La3Si2O [C2/c] by DFT (r2SCAN) → elongation of the Wulff shape 1.05, equilibrium morphology flatness 1.14, largest {hkl} Wulff area fraction 26 %, mean specific surface energy of the Wulff polyhedron 0.80 J/m², formation energy at a particle size of 5 nm -1.346 eV/atom, sphericity of the Wulff shape 0.95
RbNaCa2I6 [C2/m] by hybrid DFT (HSE06) → calculated direct gap Eg^dir 4.70 eV
Li4Sc3Zr7Ir8Cu3Sn6Sb4 [Cm] by DFT (r2SCAN) → density 9.55 g/cc, energy relative to the most stable decomposition products 44 meV atom⁻¹, energy of cohesion 5.30 eV/atom
Cd16S15 [I-43m] by r²SCAN+rVV10 → shear modulus G 16 GPa, Young modulus 44 GPa